When tetragonal HgTl2GeTe4 in I-42m is calculated with derived from perturbation theory for the dielectric response (r2SCAN), the average Born effective charge of Tl is 2.50 e and the greatest of the three principal refractive indices is 3.89.